formula	space group	method	theoretical band gap Eg [eV]	experiment
SrCaZr2O6	No. 11	r2SCAN	4.38	-
KPbLaF6	No. 174	HSE06	6.52	-
LaBC	C2/m	r²SCAN+rVV10	0.00	-
NbO2F	Cmmm	r2SCAN	2.59	NbO2F (ReO3 type, Pm-3m): optical gap = 3.1 eV (diffuse reflectance)
CuCrF6	No. 2	HSE06	3.08	-
CsAlAs2	No. 136	r²SCAN+rVV10	1.61	-
KWOF5	Cm	HSE06	5.94	-
HgAlF4	No. 2	HSE06	4.11	-
LaRu4Ir4Ga8	No. 139	r2SCAN	0.00	-
CaAl2SiO6	No. 14	DD-r²SCANH	8.78	-
Na3Ba3Bi2Sb	No. 189	HSE06	1.17	-
BaTa2S4	No. 25	HSE06	0.94	-
Ra2YBiO6	Fm-3m	r2SCAN	2.58	-
molybdenum(VI) dichloride dioxide	No. 36	r²SCAN+D4	2.58	-
KLiZnO2	No. 156	DD-r²SCANH with spin-orbit coupling	5.00	-
KPS2	No. 15	HSE06+D3	1.91	-